compound  symmetry  system  theory  calculated band gap [eV]
SrMg2Bi2  I4/mmm  -2% biaxial strain in the (001) plane  M11-L  0.79
BaMgAlSn₂  I4̄m2  +2.25% shear deformation between [001] and [100]  HSE06 hybrid DFT  0.00
Ag3AlGa2O6  C2/m  +2% uniaxial strain along [001]  QSGW  3.07
ordered Ga₀.₂₅Al₀.₇₅P₀.₇₅Sb₀.₂₅  Amm2  -  N12-SX  1.12